Computed values

Task: estimate the GGA-PBEsol result for a (0 0 1) slab of diamond cubic Si (12.2 Å film, hydrogen-capped).
Answer: γ (relative to bulk and molecular H2) 0.495 J/m²

Q: What does PET-OMat-S (machine-learned potential) give for a (0001) slab of SnGe [R-3m, No. 166] (21.2 Å film, hydrogen-capped)?
A: The γ (relative to bulk and molecular H2) is 0.357 J/m².